DFT results

* Ga segregated at the Σ5 (310)[001] symmetric tilt grain boundary in fcc Cu, Γ = 1/0.81 atoms/nm²: r²SCAN (remark: not checked against measurements) FS segregation energy with the solute staying at the site exposed by cleavage, substitutional site in bulk Cu as zero (negative = bound) -0.46 eV